Within DFT-r2SCAN, CaSc3Pt4 in P4/mmm, #123 is found to have a DOS at EF with SOC of 0.50 per eV per atom and a cohesive energy with SOC of 5.55 eV per atom. Mg4IrGa in I4/mcm was studied in DFT-r2SCAN, where its DOS at EF with SOC equals 0.39 per eV per atom. Within DFT-r2SCAN, Pd12AgSn3 in P4/mmm, #123 is found to have a DOS at EF with SOC of 0.69 per eV per atom. La4GaSn3 in Pmm2, #25 was studied in DFT-r2SCAN, where its DOS at EF with SOC equals 0.51 per eV per atom. YbCo3 in R-3m, #166 was studied in DFT-r2SCAN, where its DOS at EF with SOC equals 1.45 per eV per atom. Ni4Pt3Zn in C2, #5 was studied in DFT-r2SCAN, where its DOS at EF with SOC equals 1.00 per eV per atom and its cohesive energy with SOC equals 4.54 eV per atom. VPd4Pt3 in Immm was studied in DFT-r2SCAN, where its DOS at EF with SOC equals 0.99 per eV per atom. Within DFT-r2SCAN, Y3Pd2Au3 in P-62m, #189 is found to have a DOS at EF with SOC of 0.62 per eV per atom.